Calculated properties

monoclinic gallium oxide, gallium monovacancy (VGa), Ga site surrounded by 4 O atoms averaging 1.84 Å away, m_tot(q = -1) = 2 μB, m_tot(q = -2) = 1 μB, q = -1 not in its ground-state configuration; hybrid DFT (HSE06) (remark: one charge is never the lowest (negative U); the carrier changes its orbital on the way; the host also self-traps holes; from an extrapolated curve; such barriers missed their lab check, and real ones can be far lower); classical barrier for hole capture at charge state -2 (configuration-coordinate diagram) 0.04 eV
bond scission of adsorbed IrO(CH2CHCHCH2) that gives Ir(CH2CHCHCH2)* and O* on iridium (211); optB88-vdW//rev-vdW-DF2 (remark: the same calculation in rev-vdW-DF2 missed its lab check; the barrier may be far too high, as the path may not begin at the reactant's lowest pose); activation barrier relative to the adsorbed reactant 0.65 eV
α-quartz silica (P3_221), boron interstitial defect (B_i), charge +2, spin 1/2, about C1 symmetry, nucleus: O with 1 B at 1.48 Å and 2 Si at 1.77 to 1.79 Å, 1.48 Å from the atom with the most spin; PBEsol on HSE06 geometries (remark: this charge is never the stable one); ¹⁷O hyperfine coupling (A_xx + A_yy + A_zz)/3 -71.0 MHz; ¹⁷O dipolar hyperfine coupling T (A∥ = a_iso + 2T) -4.24 MHz; quadrupolar coupling constant χ of oxygen-17 6.38 MHz; spin density integrated over the atom's Voronoi cell 0.036 electrons
free-standing (110) slab of tetragonal (P42/nmc) HfO2 with 6 cation layers, indexed to lattice parameters 3.6, 3.6 and 5.2 Å, peroxo groups on both faces, from 2 added O per 26 Å² cell on each; HSE06 on r2SCAN+rVV10 geometries (remark: not checked against measurements; the bare film was held to its symmetry); energy to add oxygen from O2 to the adsorbate-free film as peroxide, per added atom (negative if downhill) 0.123 eV; ionization energy shift with respect to the bare film (referenced to the bulk band edge, average of both faces) 0.19 eV
N-terminated rock-salt TaN(111) / MnP-type NiSi(010) junction, bottom-to-top order, 10:3 surface-cell match, maximum strain 1.7%, 7° twist between close-packed rows of successive crystals; PBEsol + Landauer transport (remark: the same calculation in r2SCAN missed its lab check on sharp joins of pure metals; an idealized interface; may not be converged); area-specific resistance 2.97 fΩ m²; mean electron reflectivity (incidence from the lower TaN) 85.7 %; mean R for electrons entering the interface from the upper NiSi 56.9 %; Landauer conductance divided by cross-sectional area 0.2404 ×10¹⁵ S/m²
Ga9Pt2Y3 (Immm), r2SCAN-relaxed structure, a < b < c; DFT-PBEsol; ballistic-limit conductance per cross-sectional area, current crossing the (001) plane 0.253 ×10¹⁵ S/m²; ballistic-limit conductance per cross-sectional area, current crossing the (100) plane 0.433 ×10¹⁵ S/m²; ballistic-limit conductance per cross-sectional area, current crossing the (010) plane 0.386 ×10¹⁵ S/m²; ballistic-limit conductance per cross-sectional area, current crossing the (110) plane 0.428 ×10¹⁵ S/m²; ballistic-limit conductance per cross-sectional area, current crossing the (101) plane 0.416 ×10¹⁵ S/m²; ballistic-limit conductance per cross-sectional area, current crossing the (011) plane 0.358 ×10¹⁵ S/m²
Al (aluminum) (Fm-3m), S substituting for Al in an off-center position; DFT (r2SCAN) (remark: not checked against measurements); ΔE_f relative to the most stable S site 0.00 eV
reaction Rh(cod)(Cp)* + H* → Rh(cod)* + CpH* on Rh(111) precovered with 5.1 H per nm², 1.57 nm² cell, cod: 1,5-cyclooctadiene; harmonic transition-state theory on r2SCAN+rVV10//rev-vdW-DF2 (remark: the same calculation in rev-vdW-DF2 missed its lab check on clean surfaces' barriers; the path may rise further; a lower path may have been missed; only an estimate, as no saddle converged; the slab's lower magnetic state isn't used; may be too fast, as any rise to the separated fragments isn't counted); base-10 logarithm of the per-site forward rate constant in s⁻¹ at 200 °C and unit coverages 4.0; base-10 logarithm of the per-site forward rate constant in s⁻¹ at 300 °C and unit coverages 5.6; base-10 logarithm of the per-site forward rate constant in s⁻¹ at 400 °C and unit coverages 6.7
F⁻ + RuCl⁺ ion-pair channel of gas-phase RuFCl under electron impact; r2SCAN-D4//ωB97X-D3(BJ) (remark: not checked against measurements); reaction threshold energy from thermochemistry at 0 K 9.89 eV
O2* on Ru(10-11); detailed balance with unit sticking on rev-vdW-DF2 (remark: this method missed its lab check on binding energies; some starts fell apart, so it may be short-lived); log10 of the rate constant for desorption in s⁻¹ at 200 °C -9.1; log10 of the rate constant for desorption in s⁻¹ at 300 °C -4.7; log10 of the rate constant for desorption in s⁻¹ at 400 °C -1.7
4H-silicon carbide, tungsten interstitial defect (W_i), 4H polytype, neutral charge state, defect concentration 1 × 10²⁰ cm⁻³; HSE06 (partly with r2SCAN force constants) + T-matrix and Boltzmann transport (remark: the same calculation in r2SCAN missed its lab check; from a small supercell, whose images affect the defect strongly); lattice thermal conductivity perpendicular to the c axis at 300 K 106 W/mK; lattice contribution to the thermal conductivity in the c direction at 300 K 102 W/mK
Mo adatom on Si-terminated A15 Mo3Si(110), unreconstructed surface, lowest-energy termination; RPBE (remark: the same calculation in r2SCAN missed its lab check on pure metals' adatoms; uses lower magnetic states in which it wasn't relaxed); activation energy for migration along [001] 0.61 eV; diffusion activation energy Q = E_f + E_m along [001], stoichiometric crystal at 300 °C 1.78 eV
InHg (R-3m); PBEsol + Boltzmann transport with electron-phonon scattering (remark: the same calculation in r2SCAN missed its lab check on Hall coefficients for a constant mean free path); ordinary Hall coefficient for B ∥ a and ω_cτ ≪ 1 at 295 K (R_H < 0 for electrons) -0.786 ×10⁻¹⁰ m³/C; low-field ordinary Hall coeff. (295 K, B ∥ c, n-type negative) -0.380 ×10⁻¹⁰ m³/C; direction-averaged ordinary low-field Hall coefficient R_H at 295 K (negative for electrons) -0.651 ×10⁻¹⁰ m³/C; μ_Hall (295 K, e-ph scattering only, from direction-averaged quantities) 4.4 cm²/Vs
bare NiAl(110), Cl atom (bonded to Si) of intact adsorbed SiH3Cl, coverage 1.08 per nm²; r2SCAN+rVV10 (remark: partly dissociated, with a bond stretched by over 18%; at best metastable, as a reacted form is lower); Cl-Si bond distance 2.10 Å; vertical offset Δz from the highest non-H atom of the pre-adsorption surface 3.0 Å
single gas-phase pair of neutral Br and Au atoms, lowest-energy state found, with respect to the isolated atoms; scalar-relativistic r2SCAN (remark: not checked against measurements); pair potential V(r) at r = 1.4 Å 33.72 eV; pair potential V(r) at r = 1.5 Å 20.20 eV; pair potential V(r) at r = 1.6 Å 11.42 eV; pair potential V(r) at r = 1.8 Å 2.075 eV; pair potential V(r) at r = 2 Å -1.586 eV; pair potential V(r) at r = 2.2 Å -2.748 eV
gas-phase dissociative ionization e⁻ + ZrCpMe → ZrCp⁺ + CH3 + 2 e⁻; CCSD(T)//ωB97X-D3(BJ) (remark: not checked against measurements); reaction threshold energy from thermochemistry at 0 K 8.59 eV
a-InGaZnO (In:Ga:Zn = 1:2:1) with one O atom replaced by F, charge +1, as a fluoride ion, with F bonded to Ga at 1.97 Å, Ga at 2.10 Å, In at 2.53 Å; DFT (r2SCAN) (remark: a learned potential made the glass); highest harmonic wavenumber of the defect with the host atoms frozen 359 1/cm; q_Bader of that F -0.80 e
gas-phase ion-pair formation e⁻ + MoCp2Me2 → MoCpMe2⁺ + Cp⁻ + e⁻; PBE0-D3(BJ)//ωB97X-D3(BJ) (remark: not checked against measurements; a ground state's spin is unsure); reaction threshold energy from thermochemistry at 0 K 7.94 eV
clean m-ZrO2(-111), reaction Zr* + CF3COOH(g) → Zr(CF3COO)* + H* (on O) at a top Zr atom (originally bonded to 6 O), 1.33 nm² surface cell; r2SCAN+rVV10 (remark: not checked against measurements); ligand-uptake reaction energy -2.89 eV
polar orthorhombic (Pca21) HfO2 with La on 6.25% of the cation sites and Nb on 6.25% of the cation sites, (001) layer strained biaxially by 0%, random alloy modelled by a single Hf28La2Nb2O64 SQS, no domain walls, long axis as 1 and polarization direction as 3, fluorite taken as the nonpolar reference; DFT-PBEsol (remark: not checked against measurements); piezoelectric charge constant d33,f of a clamped film, perpendicular to the film plane -4.22 pm/V
reaction GaFBr2(g) → GaFBr(g) + Br(g); r2SCAN-D4//ωB97X-D3(BJ) (remark: not checked against measurements); BDE at 0 K 3.51 eV
formation of CH3C(O)CHC(CH2)O* + OH* from acac* + O* on the Cu(111) facet, acac: acetylacetonate; harmonic transition-state theory on r2SCAN+rVV10//rev-vdW-DF2 (remark: the same calculation in rev-vdW-DF2 missed its lab check on barriers); log10 of the reverse rate constant in s⁻¹ at 300 °C, per site at unit coverages 6.8
symmetric Σ5 [001] tilt grain boundary on the (310) plane of CsCl-type RuAl containing Zn in place of Al, solute coverage of 1.18 nm⁻²; DFT (r2SCAN) (remark: not checked against measurements); segregation energy at the most favourable site relative to the corresponding bulk RuAl site, negative if bound -0.69 eV
gas-phase reaction MoMe5 → MoMe4 + Me; PBE0-D3(BJ); enthalpy of bond dissociation at 298 K 123.1 kJ/mol; ΔS(298 K, 1 bar) for the reaction 153 J/(mol K)